First-principles data

Crystal & System & Method & Remark & Highest harmonic wavenumber of H [cm-1] & Bader charge of H [e] \\
\hline
hydrogen interstitial in low-density a-InGaZnO$_4$ with a density of 5.24 g cm⁻³ & charge state -1, H bonded to Zn (1.64 Å) and In (1.96 Å), closest O 2.74 Å away from H & r2SCAN meta-GGA & a learned potential made the glass; this method's wavenumbers just missed their lab check & 1616 & -0.46 \\